DFT results

Crystal	Case	Method	CBM depth below vacuum [eV]
scheelite-type SrZnF4	(001) face, 8.7 Å slab	HSE	2.36